First-principles data

1. BaTcO3 (space group Pm-3m), double counting: following, bands: r2scan, kelvin: 600: r2SCAN+DMFT at 600 K percentage of magnetic-ion-derived states at the poorer edge of the DMFT gap Eg, reported as 0 if Eg is zero or set by a wide band 71 %
2. Co2NbSn (space group I4/mmm), double counting: fixed, bands: r2scan, kelvin: 600: r2SCAN+DMFT at 600 K with a fixed double counting percentage of magnetic-ion-derived states at the poorer edge of the DMFT gap Eg, reported as 0 if Eg is zero or set by a wide band 0.00 %
3. TcMn2Os (space group P4/mmm), double counting: fixed, kelvin: 600: PBEsol+DMFT at 600 K with a fixed double counting percentage of magnetic-ion-derived states at the poorer edge of the DMFT gap Eg, reported as 0 if Eg is zero or set by a wide band 0.00 %
4. Nd3Lu3CrSbTe (space group P-6), double counting: fixed, bands: r2scan, kelvin: 600: r2SCAN+DMFT at 600 K with a fixed double counting (remark: 4f levels left out) percentage of magnetic-ion-derived states at the poorer edge of the DMFT gap Eg, reported as 0 if Eg is zero or set by a wide band 0.00 %